Simulation summary

r2SCAN run on AlSb (F-43m), +2% biaxial strain in the (111) plane finished: lattice constant a = 6.246 Å, density = 4.056 g/cm³, mean distance to the nearest neighbour = 2.681 Å, shortest distance from Sb to its first shell of neighbours = 2.681 Å, longest distance from Sb to its first shell of neighbours = 2.713 Å, strain normal to the (111) plane = -0.990 %; vs observed: unstrained AlSb (zincblende, F-43m): a = 6.134 Å (300 K), density 4.25 g/cm³
PBEsol run on Cu2CdPbSTe3 (Cm) finished: energy of formation = -0.16 eV/atom
r2SCAN run on YScV2O8 (I-4), -0.75% biaxial strain in the (001) plane finished: energy relative to the unstrained cell = 1.224 meV/atom, mean in-plane stress, positive in tension = -2.394 GPa
r2SCAN run on Sr3Ca3CoCu2Al3 (Cm), at 0.5 GPa finished: volume = 30.2 Å³/atom
PBEsol run on ordered PbS0.2Se0.6Te0.2 (I4mm), uniaxial strain ∥ [001]: -2.25%, transverse dimensions constant (remark: doubtful: the gap is so narrow that the bands may be crossed or inverted) finished: theoretical band gap = 0.09 eV
MACE-MPA-0 (machine-learned potential) run on Zr2InC (R-3m) (remark: without LO-TO splitting) finished: top optical phonon = 479 cm-1
r2SCAN run on Ga5AlP4As2 (P3m1), uniaxial strain ∥ [11-20]: +2%, transverse dimensions constant finished: lowest optical phonon at the zone centre (negative if imaginary) = 44.94 cm⁻¹
PBEsol run on CsCaP (P4/nmm), at 2 GPa finished: static permittivity = 11.6